DFT results

We ran LDA (VWN) on a two-dimensional structure of PbSnSe$_{3}$ and found that its density of states within about 0.2 eV of the Fermi level is 0.375 states/eV per atom.
When Bi$_{2}$Sb$_{2}$SeTe$_{5}$ [Cm] is calculated with PBE+D3(BJ), the volume is 31.6 Å³/atom.
We ran DFT-HSE06 on BaSr$_{2}$Ti$_{3}$O$_{9}$ [P4/mmm] and found that its calculated band gap is 3.27 eV.
When PtNiAl$_{2}$ [P2$_{1}$] (+1.6% biaxial strain in the (010) plane) is calculated with DFT-PBEsol, the lattice constant a is 4.802 Å, the lattice constant b is 4.702 Å, the lattice constant c is 4.807 Å, the density is 9.416 g/cm³, the mean distance to the nearest neighbour is 2.473 Å and the shortest distance from Pt to its first shell of neighbours is 2.503 Å.